an O vacancy near the interface of an amorphous SiO₂ layer on a MoS₂ monolayer (interface 2, depth 3.5 Å into a-SiO₂, 2 silicon neighbors) was studied in HSE06+D3(BJ) (remark: one site in one model; includes a wider rearrangement of the stack; not converged with the cell's size; this method missed its lab check), where its Fermi level at the +2/0 charge-state crossover, relative to the monolayer MoS₂ VBM equals 0.36 eV, its trap depth ε(+2/0) below the monolayer MoS₂ CBM equals 1.76 eV, its (+2/0) charge transition level above the VBM of amorphous SiO₂ equals 3.12 eV and its trap depth below the conduction band of amorphous SiO₂, +2/0 transition equals 4.36 eV.